DFT results

[HISS+SOC] BaBiS2F [P4/nmm], (100) surface, 10.5 Å film: E_vac − E_CBM = 4.7 eV
[PBEsol] (11-20) rhombohedral AuClCsRb surface [R3m], film thickness 9.6 Å: E_vac − E_CBM = 1.8 eV
[HSE12s] (010) monoclinic AsGaInN surface [Cm], film thickness 5.5 Å (remark: doubtful: this k-mesh is coarse for a metal): E_vac − E_CBM = 4.1 eV
[LDA] Cd3HgSe4 [Pmn21], (010) surface, 14.9 Å film: E_vac − E_CBM = 5.0 eV